Task: estimate the r²SCAN result for rhombohedral Mg-Bi compound Mg5Bi in R32, no. 155.
Answer: smallest magnesium–magnesium separation d_min 3.20 Å and Mg–Bi nearest-neighbor distance 3.22 Å

Q: What does r2SCAN+rVV10 give for triclinic C30H24MnN4O8 in P-1, no. 2?
A: The H–O nearest-neighbor distance is 0.99 Å, the N–H nearest-neighbor distance is 1.03 Å, the H–C nearest-neighbor distance is 1.08 Å, the C–O nearest-neighbor distance is 1.25 Å, the N–C nearest-neighbor distance is 1.34 Å and the smallest carbon–carbon separation d_min is 1.36 Å.

Task: estimate the r²SCAN result for monoclinic thallium cobalt hafnium sulfide (TlCoHfS3) in P21/m, no. 11.
Answer: Co–S nearest-neighbor distance 2.28 Å, Hf–S nearest-neighbor distance 2.48 Å and Tl–S nearest-neighbor distance 3.15 Å

Task: estimate the r²SCAN result for tetragonal Ti-Ni-Al compound TiNi5Al4 in P4/mmm, no. 123.
Answer: Ni–Al nearest-neighbor distance 2.46 Å and Ti–Ni nearest-neighbor distance 2.63 Å

Task: estimate the r²SCAN result for hexagonal Ba-In-Ga-Sn compound Ba5In3Ga2Sn in P-6m2, no. 187.
Answer: In–Ga nearest-neighbor distance 2.85 Å, Ba–Ga nearest-neighbor distance 3.47 Å and Ba–Sn nearest-neighbor distance 3.59 Å

Task: estimate the r²SCAN result for orthorhombic Ba-La-Pd compound BaLaPd10 in Pmmm, no. 47.
Answer: smallest palladium–palladium separation d_min 2.67 Å, La–Pd nearest-neighbor distance 3.03 Å and Ba–Pd nearest-neighbor distance 3.20 Å

Q: What does r²SCAN give for ScZr2Fe in Imm2?
A: The Zr–Fe nearest-neighbor distance is 2.59 Å and the Sc–Fe nearest-neighbor distance is 2.68 Å.

Task: estimate the r²SCAN result for tetragonal lanthanum scandium germanide (La2ScGe2) in P4/mbm, no. 127.
Answer: smallest germanium–germanium separation d_min 2.67 Å, Sc–Ge nearest-neighbor distance 3.00 Å and La–Ge nearest-neighbor distance 3.13 Å